Crystal & Space group & Method & ε$_{2}$^inter(3 eV) & ε$_{2}$^inter(5 eV) \\
\hline
Ni$_{2}$AgSi$_{4}$ & R$\bar{3}$m, rhombohedral & DFT-r2SCAN & 15 & 8.9 \\